Computed values

[scalar-relativistic MP2] Cd + Te system (two neutral atoms in free space), lowest electronic state found, relative to the separate atoms (remark: not checked against measurements): interaction energy (0.7 Å apart) = 1150.3 eV, interaction energy (1 Å apart) = 286.5 eV, interaction energy (1.1 Å apart) = 181.3 eV, interaction energy (1.2 Å apart) = 115.1 eV, interaction energy (1.3 Å apart) = 73.62 eV, interaction energy (1.4 Å apart) = 47.35 eV
[ωB97M-V/SMD//B3LYP-D4 with 12 explicit outer waters] [PtCl₂(OH)₄]²⁻ + H⁺ + Cl⁻ ⇌ [PtCl₃(OH)₃]²⁻ + H₂O in water (remark: not checked against measurements, and ωB97M-V/SMD's mean absolute error on binding constants is 1.8 log units): log10 of the equilibrium constant at 25 °C = 5.7, standard Gibbs energy of reaction at 25 °C = -32.3 kJ/mol
[transition-state theory on rev-vdW-DF2//r2SCAN+rVV10] amorphous Si2N2O with 1.7 NH2, 3.4 OH and 3.4 NH per nm², reaction O-H* + BCl3 → O-BCl2* + HCl, 1.18 nm² cell, gas at 10 Pa (remark: this method missed its lab check on sticking probabilities; a lower path may exist; a proton moves first, over the path's highest saddle; its edge-sharing tetrahedra may be unusually reactive; one patch of a glass that a learned potential made; the adsorbed by-product has given its proton to another atom; the slab has a lower form): log10 of the reverse rate constant in s⁻¹ (250 °C) = 10.3
[r2SCAN+rVV10] organosilicate glass (SiCOH) with two methyl groups to three Si (modelled as Si27C18O45H54), one Cl2 molecule, at one cell's lowest site, centred 2.41 Å from the nearest atom of the undisturbed glass, closest contact Cl to H 2.86 Å, at rest (remark: the glass is a bond-switching model; for the intact gas, which may also react with the glass): harmonic wavenumber of the guest with the glass held still (highest mode) = 550 cm-1, harmonic wavenumber of the guest with the glass held still (2nd highest mode) = 90 cm-1, harmonic wavenumber of the guest with the glass held still (3rd highest mode) = 80 cm-1, harmonic wavenumber of the guest with the glass held still (4th highest mode) = 70 cm-1, harmonic wavenumber of the guest with the glass held still (5th highest mode) = 60 cm-1, harmonic wavenumber of the guest with the glass held still (6th highest mode) = 40 cm-1